Calculated properties

At the r²SCAN level, Ge₂NiY (Cmcm, no. 63) shows a maximum phonon energy of 36 meV.
According to r²SCAN, P₂W (Cmc2₁, no. 36) has a maximum phonon energy of 68 meV.
According to r²SCAN, ThNi2H2 (P6/mmm) has a maximum phonon energy of 130 meV.
According to r²SCAN, In₅Pd₂Sr (Immm, no. 71) has a maximum phonon energy of 27 meV.
At the r²SCAN level, GeSbTi (P4/nmm, no. 129) shows a maximum phonon energy of 33 meV.
According to r²SCAN, MoPRh (Pnma, no. 62) has a maximum phonon energy of 57 meV.
At the r²SCAN level, CN₄Zr₅ (R-3m, no. 166) shows a maximum phonon energy of 78 meV.
At the r²SCAN level, CaPd₅Si₂ (Immm, no. 71) shows a maximum phonon energy of 49 meV.
According to r²SCAN, La₂Ru₂Zn₃ (C2/m, no. 12) has a maximum phonon energy of 32 meV.
At the PBEsol on HSE06 bands level, electrons in wurtzite CdS (P63mc) shows a maximum phonon energy of 37 meV.
According to r²SCAN, MgSc₅Zn₆ (Immm, no. 71) has a maximum phonon energy of 32 meV.
According to PBEsol on HSE06 bands with spin–orbit coupling, holes in rock-salt YN (Fm-3m) has a maximum phonon energy of 71 meV.
According to PBEsol with spin–orbit coupling, Te₃Y₄Zn (Cmmm, no. 65) has a maximum phonon energy of 24 meV.
At the r²SCAN level, B₄La₂Rh₅ (Fmmm, no. 69) shows a maximum phonon energy of 85 meV.
At the PBEsol with spin–orbit coupling level, Nb₅Sb₄ (I4/m, no. 87) shows a maximum phonon energy of 33 meV.
According to r²SCAN, B₂LaRu₃ (P6/mmm, no. 191) has a maximum phonon energy of 83 meV.